At the HISS+SOC level, the (100) Cs2Hg2SnTe4 surface in C2/m, monoclinic (8.1 Å film) shows a theoretical E_gap of 1.93 eV.